Calculated properties

| compound | space group | case | method | remark | result |
|---|---|---|---|---|---|
| YScRh$_2$Te$_2$ | P-4m2, #115 | - | HSE06 | - | calculated bandgap energy 1.01 eV |
| GaB$_4$P$_4$Sb | I-4, #82 | - | HSE06 | - | enthalpy of formation -0.23 eV per atom |
| SrAlGaS$_4$ | I222, #23 | - | PET-OMat-S (machine-learned potential) | - | enthalpy of formation -1.30 eV per atom |
| K$_3$RbCu$_2$Au$_2$Cl$_4$Br$_8$ | P-4m2, #115 | - | r2SCAN | doubtful: two programs disagree under PBEsol | electron effective mass 0.22 m₀ |
| NbNi4P2 | P42/mnm | (001) surface, 5.3 Å film | r2SCAN | - | work function Φ 4.72 eV |
| (1 1 0)-oriented TiV$_2$ surface | I4/mmm, #139 | 10.7 Å thick film | MEAM (force field) | - | specific surface energy 2.77 J m-2 |
| Co$_2$PtCu$_4$ | P1, #1 | - | optB88-vdW | doubtful: it includes the strain energy of another functional's geometry | energy of mixing ΔE$_{mix}$ (reference states: Pt$_3$Cu$_4$ and Co$_3$Cu$_4$, both in space group R3) -11.20 meV per atom |
| AgAuGa$_2$Se$_4$ | I-4, #82 | - | WC | - | calculated energy gap between occupied and unoccupied states 0.000 eV |
| In$_3$Se$_4$ | R-3m, #166 | substitutional Re on the In site (3-fold site), 1/12 substitution | rVV10 | - | mean density of states in a window of roughly ±0.4 eV centred on E$_F$ 0.301 states/eV per atom; spin polarisation of the electronic states near the Fermi level -7.19 %; total spin moment per cell 1.541 μ_B; maximum spin magnetic moment on a single atom 0.994 μ_B |
| In$_4$NAs$_3$ | P2$_1$, #4 | substitutional Al on the In site (site 2 of 4), 1/16 substitution | r2SCAN-L | doubtful: it includes the strain energy of another functional's geometry | energy of substitution -0.63 eV |
| MgLa4Ag2Cu | C2/m | - | PBEsol | - | volume per atom 26.2 Å³ per atom |
| Fe$_{13}$Ge$_3$ | Pm-3m, #221 | - | PBEsol+DMFT | - | maximum dynamically screened moment of a d shell in the paramagnetic state 2.312 μ_B; largest unscreened (instantaneous) d-shell local moment 2.574 μ_B |
| PbHfO3 | R-3 | (11-20) surface, 5.6 Å film | HSE12s | - | ionisation energy 6.15 eV |
| LaYRu2Zn | Imm2 | neutral Ru-on-La antisite, 30-atom cell, from the pure elements | BEEF-vdW | doubtful: it includes the strain energy of another functional's geometry | formation energy 2.62 eV |
| Co$_4$Pd$_3$ | Immm, #71 | - | PET-OMat-S (machine-learned potential) | without LO-TO splitting | maximum zone-center phonon frequency (no LO-TO splitting) 247 cm⁻¹ |
| Pt$_4$PdCu$_7$ | P-3m1, #164 | substitutional Cd on the Cu site (site 1 of 4), 3.57% Cd-doped | MS-PBEl | - | mean density of states in a window of roughly ±0.4 eV centred on E$_F$ 0.416 states/eV per atom |